Computed values

## β-silicon nitride, boron dopant on a silicon site paired with a hafnium dopant on a silicon site (B_Si–Hf_Si), charge -1, atom: B with 4 N at 1.52 to 1.77 Å, part of the defect
DFT (r2SCAN) results
ground-state q_Bader(B): 2.23 e

## h-boron nitride, boron-on-nitrogen antisite paired with a silicon dopant on a boron site (B_N–Si_B), expt. lattice, Q = +1
DFT (r2SCAN) results
average Bader charge of 3 B atoms 3.0 Å from the defect center: 2.22 e
average Bader charge of 2 B atoms 3.4 Å from the defect center: 2.21 e
atoms-in-molecules (AIM) charge of one nitrogen atom 3.4 Å from the defect's center: -2.18 e
average Bader charge of 3 N atoms 3.5 Å from the defect center: -2.20 e
atoms-in-molecules (AIM) charge of one nitrogen atom 3.9 Å from the defect's center: -2.22 e

## Si0.5Ge0.5(100) with all dimers as OH–Si–Ge–H, alternating in orientation along the row, B atom (bonded to 3 Cl, and to O of the surface) of intact adsorbed BCl3, adsorbed at a surface density of 0.82 × 10¹⁴ per cm²
r2SCAN on r2SCAN+rVV10 geometries results
remark: one random arrangement of the alloy
Bader atomic charge q(B) in the electronic ground state: 2.13 e
Bader charge of B with the core hole (hole charge included): 0.88 e
gain in QTAIM electron population of the adsorbate due to the core hole (exaggerates the charge transfer): 0.42